DFT results

- In7P3As3Sb in No. 160: PBEsol second-order elastic constant C44 23.43 GPa, Poisson's ratio (Voigt–Reuss–Hill average) 0.300, empirical-model Hv 3.972 GPa, polycrystalline longitudinal sound velocity 4.169 km s⁻¹, polycrystalline transverse sound velocity 2.228 km s⁻¹, θD from elastic constants 244.5 K
- Pb3HgTe4 in Cmmm: PET-MAD-S 1.6 (machine-learned potential) cell volume per atom 33.6 Å3/atom